- CoSn2TaS8 in P1: r2SCAN+rVV10 mean atomic volume 21.1 Å³ per atom
- YReB2 in Pnma, (011) surface: r2SCAN+rVV10 work function 2.41 eV